Computed values

Sn8TlLi6Br24(100) surface (No. 5) by DFT-r2SCAN => surface energy γ 0.0 J/m^2
half-Heusler SnCoTi(110) surface by DFT-r2SCAN => surface energy γ 1.7 J/m^2
Ga3Mg2Ag2NaS8(120) surface (No. 3) by DFT-r2SCAN => surface energy γ 0.6 J/m^2
NiNb(10-14) surface (No. 166) by DFT-r2SCAN => surface energy γ 2.6 J/m^2